Simulation summary

Sr4O3F2 (C2/m)
functional: r2SCAN
elastic tensor component C11: 113 GPa
elastic tensor component C12: 40.3 GPa
elastic tensor component C13: 48.7 GPa
elastic tensor component C22: 138 GPa
elastic tensor component C23: 36.4 GPa
elastic tensor component C33: 114 GPa

Cu5ZnSb (P4/mmm)
functional: r2SCAN
elastic tensor component C11: 123 GPa
elastic tensor component C12: 123 GPa
elastic tensor component C13: 100 GPa
elastic tensor component C33: 164 GPa
elastic tensor component C44: 49.3 GPa
elastic tensor component C66: 78.5 GPa

NiAs-type RhBi (P63/mmc)
functional: r2SCAN
elastic tensor component C11: 174 GPa
elastic tensor component C12: 112 GPa
elastic tensor component C13: 92.1 GPa
elastic tensor component C33: 213 GPa
elastic tensor component C44: 62.3 GPa

SrAg2GeSe2S2 (C2)
functional: r2SCAN
elastic tensor component C11: 61.7 GPa
elastic tensor component C12: 40.1 GPa
elastic tensor component C13: 22.6 GPa
elastic tensor component C22: 99.0 GPa
elastic tensor component C23: 34.3 GPa
elastic tensor component C33: 51.4 GPa